Calculated properties

When the Nb$_9$Zr (101) surface (#83) is calculated with r²SCAN, the E$_{surf}$ is 2.33 J/m^2.
We ran r²SCAN+rVV10 on OTiW$_2$ (#129) and found that its theoretical energy gap is 0.00 eV.
We ran r²SCANh on AlAs$_4$GaGeMg (#82) and found that its electronic part of the relative permittivity (ε$_{el}$) is 9.34, its lowest optical phonon frequency at Γ is 85 cm-1 and its maximum phonon frequency ω$_{max}$ at Γ (with NAC) is 364 cm-1.
We ran r²SCAN+rVV10 on AlMnSi (#123) and found that its splitting between the top two valence bands at the VBM is 0.62 eV, its smallest energy separation to the next band among states near the valence band maximum is 0.51 eV and its depth of the highest opposite-spin valence state below the valence band maximum is 0.00 eV.
When the ClP$_3$Pt$_3$S$_3$ (510) surface (#9) is calculated with r²SCAN, the E$_{surf}$ is 0.70 J/m^2.
Experimentally, TiTe2 (P-3m1) has a formation enthalpy of -50.9 kcal/mol. We ran r²SCAN+rVV10 on titanium ditelluride (#160) and found that its E$_f$ is -0.72 eV/atom.
When C$_4$OScTi$_4$ (#84) is calculated with r²SCAN, the K$_0$ is 234 GPa.
We ran r²SCAN on the C$_2$Ga$_6$Ta$_9$W (11$\bar{2}$2) surface (#149) and found that its work function Φ is 4.44 eV.
When zinc tin phosphide (#115) is calculated with r²SCAN, the mean atomic volume is 22.6 Å3/atom.
When Al$_4$Co$_2$O$_9$ (#165) is calculated with G0W0 from r²SCAN, the theoretical smallest direct gap from G0W0 with spin-orbit coupling is 3.63 eV and the lowest direct bandgap relative to the fundamental bandgap (one-shot GW with spin-orbit interaction) is 0.03 eV.
When CoFe$_2$Pt (#225) is calculated with r²SCAN, the highest magnetic moment on any atom is 3.23 Bohr magnetons, the saturation magnetisation μ_0M_s is 1.99 T, the absolute spin polarisation at the Fermi level is 75 % and the energy change from FM to the most stable non-FM ordering is 145 meV per magnetic atom.
Experimentally, Cu (Fm-3m) has a linear thermal expansion coefficient of 17 10⁻⁶/K (mean value). When fcc copper is calculated with r²SCAN, the degree of cancellation of the positive thermal expansivity contribution by negative-γ phonon modes at T = 300 K (r2SCAN meta-GGA) is 0.00 % and the α$_V$/3 at 300 K (r2SCAN, full QHA) is 16.1 ppm/K.
We ran r²SCAN on Ge$_3$Y$_2$Zn (#191) and found that its theoretical energy gap is 0.00 eV.
When In$_3$S$_3$Se (#166) is calculated with r²SCAN+rVV10, for the best-conducting or the mean polarisation, the photon energy at which the interband ε$_2$ reaches 1 for the best-conducting or the mean polarization is 1.22 eV.
Experimentally, AgGaTe2 (I-42d) has a thermal conductivity of 1 W/(m K) (chalcopyrite, 300 K). When silver gallium telluride (#122) (temperature: 300) is calculated with Boltzmann equation in PET-MAD, on a structure that the potential relaxed and DFT didn't, the proportion of lattice thermal conductivity due to interband phonon tunnelling at 300 K (Boltzmann transport, machine-learned interatomic potential) is 3.38 %, the 4ph share of the total scattering rate of heat-carrying phonons at 300 K (phonon BTE with an ML potential) is 20.3 %, the MLIP-BTE mean free path Λ$_{50}$ at 50% thermal conductivity accumulation at 300 K is 99.7 nm, the κ$_{ph}$(300 K) along a from Boltzmann transport with a machine-learned force field is 2.45 W m⁻¹ K⁻¹, the lattice thermal conductivity along the b axis at 300 K from the Boltzmann transport equation with a machine-learning potential is 2.45 W m⁻¹ K⁻¹ and the c-axis κ$_{lat}$ at 300 K from Boltzmann transport with a machine-learned force field is 2.34 W m⁻¹ K⁻¹.
We ran HSEsol on Ga$_4$GeS$_4$ (#205) and found that its electronic part of the relative permittivity (ε$_{el}$) is 7.23, its lowest optical phonon frequency at Γ is 63 cm-1 and its maximum phonon frequency ω$_{max}$ at Γ (with NAC) is 383 cm-1.
We ran r²SCAN+rVV10 on CdI$_6$Zn$_2$ (#43) and found that its G-modulus is 5 GPa and its modulus of elasticity in tension is 13 GPa.
When ZrSiO4 (I41/amd) is measured, the size of the birefringence is 0.059 (zircon, high-type zircon) and the refractive index is 1.925 (zircon, at 589 nm). We ran PBE0, of the electrons alone, at long wavelengths on zircon-type ZrSiO$_4$ and found that its optical anisotropy Δn is 0.055 and its refractive index (RI) is 1.913.
When Ag$_2$AlIrO$_4$ (#13) (temperature: 300, grain: 50) is calculated with Boltzmann equation in PET-MAD, on a structure that the potential relaxed and DFT didn't, the mean LTC at 300 K (phonon Boltzmann equation, machine-learned force field) is 17.10 W m⁻¹ K⁻¹, the lattice thermal conductivity along the most conductive direction at 300 K from the Boltzmann transport equation with a machine-learned potential is 18.72 W m⁻¹ K⁻¹, the min. principal κ$_L$ (300 K, BTE, MLIP) is 15.52 W m⁻¹ K⁻¹, the lattice thermal conductivity anisotropy ratio κ$_{max}$/κ$_{min}$ at 300 K (BTE, machine-learned potential) is 1.21, the direction-averaged LTC in the isotopically pure limit at 300 K (MLP-based phonon BTE) is 17.40 W m⁻¹ K⁻¹ and the MLIP-predicted mean relative line width of the phonon modes at 300 K from the Peierls-Boltzmann equation is 0.80 %.
We ran r²SCAN on the NdPdSb$_2$ (101) surface (#129) and found that its E$_{surf}$ is 0.79 J/m^2.
We ran r²SCAN on hexagonal Laves phase Co$_2$Mg and found that its mean atomic volume is 13.2 Å3/atom.
We ran Boltzmann equation in r²SCAN+U on infinite-layer SrFeO2 (P4/mmm) (temperature: 300) and found that its mean phonon Γ/ω (r2SCAN+U, 300 K) is 3.0 % and its wave-like tunneling fraction of the lattice thermal conductivity at 300 K from the Boltzmann transport equation with r2SCAN+U is 3.59 %.
When ZnSiAs2 (Pna21) is calculated with G0W0 from r²SCAN (with r²SCAN's spin-orbit coupling added), the theoretical smallest direct gap from G0W0 with spin-orbit coupling is 2.01 eV and the lowest direct bandgap relative to the fundamental bandgap (one-shot GW with spin-orbit interaction) is 0.20 eV.
We ran r²SCAN+rVV10, for the best-conducting or the mean polarisation on BiNd$_2$Te$_4$ (#74) and found that its lowest plasmon energy (best-conducting or mean polarization) is 1.53 eV.